DFT results

Within r2SCAN+rVV10, HfI4 on O-precovered Mo(110) (half monolayer, threefold hollows, 2×1 periodicity) (coverage 0.89 per nm², intact) is found to have a d_min(I_ads-Mo_surf) of 2.88 Å, a d_min(Hf_ads-O_surf) of 2.01 Å and a largest change in Hf–I bond distance upon adsorption of 0.360 Å.
the N + Mo system (two neutral atoms in free space) (lowest electronic state found, head-on collision, by centre-of-mass energy) was studied in scalar-relativistic MP2 (remark: not checked against measurements), where its r_min(E = 1000 eV) equals 0.4194 Å.
Within scalar-relativistic Hartree-Fock, the K + Sc system (two neutral atoms in free space) (lowest electronic state found, relative to the separate atoms) (remark: not checked against measurements) is found to have a pair interaction energy at an interatomic distance of 0.2 Å of 7766.3 eV, a pair interaction energy at an interatomic distance of 0.25 Å of 4997.2 eV, a pair interaction energy at an interatomic distance of 0.3 Å of 3299.0 eV, a pair interaction energy at an interatomic distance of 0.35 Å of 2262.1 eV, a pair interaction energy at an interatomic distance of 0.4 Å of 1612.0 eV and a pair interaction energy at an interatomic distance of 0.45 Å of 1178.9 eV.
the gas-phase dissociative ionization e⁻ + Ir(allyl)(CO) → Ir(CO) + allyl⁺ + 2 e⁻ was studied in CCSD(T)//ωB97X-D3(BJ) (remark: not checked against measurements), where its Eth (thermochemical, 0 K) equals 11.11 eV.
Within r²SCAN, antipolar orthorhombic (Pbca) ZrO2 with In on 6.25% of the cation sites and Ta on 6.25% of the cation sites (stress-free, one quasi-random Zr28In2Ta2O64 cell) (remark: not checked against measurements) is found to have a ΔE vs. Pca2_1 of -8.1 meV per formula unit.
the S + W system (two neutral atoms in free space) (lowest electronic state found, relative to the separate atoms) was studied in scalar-relativistic CCSD(T) (remark: not checked against measurements; lacks spin-orbit coupling, which matters here; less sure, as one determinant describes the pair poorly), where its pair interaction energy at an interatomic distance of 1.8 Å equals -3.133 eV and its pair interaction energy at an interatomic distance of 2 Å equals -4.723 eV.
Within r2SCAN + transition-state theory, O-vacancy defect in a-In-Ga-Zn-O of metal composition In:Ga:Zn = 1:4:1 (atomic) (174-atom sample no. 1) (remark: a learned potential made the glass; not checked against measurements; corrected for the glass's own relaxation; a lower path may be missing) is found to have a log₁₀(D / cm² s⁻¹) in charge state +2 at 100 °C of -30.7, a log₁₀(D / cm² s⁻¹) in charge state +2 at 200 °C of -24.9, a log₁₀(D / cm² s⁻¹) in charge state +2 at 300 °C of -21.1 and a log₁₀(D / cm² s⁻¹) in charge state +2 at 400 °C of -18.5.
Within r2SCAN ΔSCF, an O atom (neighbours Zn at 1.99 Å (which has 5 O), In at 2.06 Å (5 O), In at 2.19 Å (6 O); 2.74 Å from the defect) at interstitial H (charge -1; as H on metal; nearest metals Ga at 1.6 Å, In at 2.2 Å, Zn at 3.2 Å, Zn at 3.3 Å and Zn at 3.3 Å) in amorphous phase of In-Ga-Zn-O with 3:1:2 cation stoichiometry (remark: not checked against measurements; a learned potential made the glass; usually not the lowest form at this charge; without the cell's charged background, about 0.2 eV higher per unit of positive charge) is found to have a ΔBE(O 1s) relative to the O mean in the defect-free film of -0.78 eV.
a perovskite SrTiO3 supercell of 4 formula units with 2 Sr replaced by La and another 1 Sr removed (lowest arrangement found, stress-free, space group Amm2, pseudocubic axes a ≤ b ≤ c, single domain at 0 K and fixed strain) was studied in r2SCAN+rVV10 with PBEsol's Born charges and ε∞ (remark: this method missed its lab check; the cell is polar, so this may be a frozen ferroelectric's response; omits the quantum motion that keeps real SrTiO3 non-polar), where its effective k value along a over ±1 MV/cm equals 183, its induced dipole moment per unit volume along a at 1 MV/cm equals 16.07 μC cm⁻² and its capacitive energy density at an a-axis electric field of 1 MV/cm equals 6.13 J/cm³.
Ta,N-codoped monoclinic Hf0.5Zr0.5O2 (P21/c) with Ta on 6.25% of cation sites and N on 3.12% of anion sites (stress-free, one quasi-random Hf15Zr15Ta2O62N2 cell) was studied in r²SCAN (remark: not checked against measurements), where its ΔE vs. Pca2_1 equals -62.3 meV per formula unit.
Within rev-vdW-DF2, the decomposition of adsorbed Mo(HBr)(NH) to adsorbed Mo(NH) and HBr over the Mo/N-terminated (001) surface of β-Mo2N (remark: this method missed its lab check) is found to have a transition-state energy relative to the adsorbed reactant of 0.29 eV.
A C atom (bonded to 3 H and Si; one of 2 alike) of intact adsorbed SiMe2(NMe2)2 on bare Ir(111) surface (coverage 0.98 per nm²) was studied in PBEsol ΔSCF on r2SCAN+rVV10 geometries (remark: not checked against measurements; the hole is probably overscreened in this small cell), where its work-function-corrected C 1s BE shift (adsorbate-free surface Φ added) relative to C bonded to 3 H and Si in gas-phase Me2Si(NMe2)2 equals 0.33 eV.
a short-circuited Ru(0001)/Hf0.5Zr0.5O2(111)/Ru(0001) capacitor with a polar Pca2_1 film (6 cation planes thick, ordered alloy, hcp Ru strained to fit the film, abrupt single-domain model, polarization counted from cubic fluorite, with 1/2 O added for each outermost cation at its top interface) was studied in PBEsol with a finer k-mesh on r2SCAN+rVV10 geometries (remark: not checked against measurements), where its areal energy difference ΔE/A (polarised up minus polarised down) equals -0.49 J m-2.
An In atom (bonded to 5 O; 3.91 Å from the defect) at an O vacancy (charge 0; the missing O was bonded to 1 In, 1 Ga and 2 Zn; nearest metals Zn at 1.5 Å, Ga at 1.7 Å, In at 1.9 Å, Zn at 2.6 Å and Zn at 3.6 Å) in amorphous phase of In-Ga-Zn-O with 2:1:2 cation stoichiometry was studied in HSE06 on r2SCAN geometries (remark: such values missed their lab check, which had only other elements; a learned potential made the glass), where its ¹¹⁵In nuclear quadrupole coupling constant (C_Q) equals -253 MHz.
Within HSE06-D3//r2SCAN+rVV10, atomic F adsorbed on Si0.5Ge0.5(100), with OH on each dimer's Si and H on its Ge, on alternate sides of the row (coverage 0.82 per nm²) (remark: not checked against measurements; one random arrangement of the alloy; a bond of the surface opens) is found to have an energy of adsorption, negative when adsorption is favorable of -4.04 eV and a ΔE_ads relative to ½ F2(g) of -3.27 eV.
Within rev-vdW-DF2//r2SCAN+rVV10, the reaction O-H* + PH3 → O-PH2* + H2 on dried amorphous SiO2, with strained, exposed Si and 1.4 free OH per nm² (1.45 nm² cell) (remark: not checked against measurements; one patch of a glass that a learned potential made; other bonds change too; the slab has a lower form) is found to have a reaction energy to the adsorbed products, relative to the separated reactants of 0.09 eV, a reaction energy from the separated reactants to the separated products of 0.12 eV and a ΔE_des (gaseous product) of 0.03 eV.